Simulation summary

| compound | system | theory | remark | minimum F-Ru distance between adsorbate F and surface Ru [Å] |
|---|---|---|---|---|
| atomic F adsorbed on bare RuO2(110) | coverage 0.85 per nm² | vdW-DF2 | - | 1.93 |
| atomic F on Ru(0001)-(1×1)-H (H in fcc hollows) | coverage of 0.99 nm⁻² | r²SCAN+rVV10 | at best metastable, as a reacted form is lower in r2SCAN+rVV10 | 1.99 |